Computed values

CeEuNi2Sn4 (Amm2) was studied in r2SCAN, where its number of electrons in occupied 4f states per Eu atom equals 6.8, its centroid of the occupied Eu 4f PDOS (EF = 0) equals -0.38 eV, its number of electrons in occupied 3d states per Ni atom equals 8.9, its centroid of the occupied Ni 3d PDOS (EF = 0) equals -1.94 eV, its number of electrons in occupied 5s states per Sn atom equals 1.3 and its centroid of the occupied Sn 5s PDOS (EF = 0) equals -7.75 eV.